First-principles data

Compound & Symmetry & System & Theory & Thermoelectric power for 10²¹ electrons/cm³ at 600 K assuming a relaxation time inversely proportional to the density of states [μV/K] & Seebeck coefficient α with DOS-proportional scattering at a p-type doping level of 10²¹ cm⁻³ and 600 K [μV/K] \\
\hline
vacancy-ordered double perovskite Rb2PdCl6 & Fm-3m & - & scattering in proportion to the density of states in r²SCAN with spin-orbit coupling & -35 & 168 \\
lead chloroplatinate (PbPtCl$_{6}$) & #166 & - & scattering in proportion to the density of states in r²SCAN with spin-orbit coupling & -71 & 207 \\
NbCuN$_{2}$ & #166 & temperature: 600, bands: hse06, doping: 21 & Boltzmann transport with scattering in proportion to the density of states (r²SCAN's bands fitted to HSE06's, with spin-orbit coupling) & -37 & -40 \\
α-palladium dichloride & - & temperature: 600, doping: 21 & scattering in proportion to the density of states in r²SCAN with spin-orbit coupling & -227 & 37 \\
CeNa$_{2}$P$_{2}$ & #164 & temperature: 600, doping: 21 & scattering in proportion to the density of states in r²SCAN with spin-orbit coupling & -417 & 206 \\
cuprous chloride (CuCl) & #138 & temperature: 600, doping: 21 & scattering in proportion to the density of states in r²SCAN with spin-orbit coupling & 13 & 119 \\
NbSr$_{3}$ON$_{3}$ & #160 & temperature: 600, bands: hse06, doping: 21 & Boltzmann transport with scattering in proportion to the density of states (r²SCAN's bands fitted to HSE06's, with spin-orbit coupling) & -176 & 29 \\
MgLi$_{2}$H$_{4}$ & #65 & temperature: 600, bands: hse06, doping: 21 & Boltzmann transport with scattering in proportion to the density of states (r²SCAN's bands fitted to HSE06's, with spin-orbit coupling) & -24 & 97 \\